Compound  Space group  System  Functional  Result
Co7Ni2  P-31m  -  r2SCAN+rVV10  density of states within about 0.4 eV of the Fermi level 0.920 states/eV per atom; spin polarisation near the Fermi level -67.66 %; largest spin moment on one atom 2.007 μB
MoP  P3m1  calcium at the molybdenum position (Ca_Mo), site fraction 1/18  DFT (PBEsol)  density of states within about 0.4 eV of the Fermi level 0.412 states/eV per atom
ScTiIr  P31m  Mn substituting for Ti, 1 in 9  DFT (PBEsol)  density of states within about 0.4 eV of the Fermi level 1.040 states/eV per atom; spin polarisation near the Fermi level -3.28 %; net spin moment of the cell 1.628 μB; largest spin moment on one atom 2.741 μB
Zr3RuRh2  P4/mmm  Mn substituting for Ru, 1 in 4  DFT (PBEsol)  density of states within about 0.4 eV of the Fermi level 0.766 states/eV per atom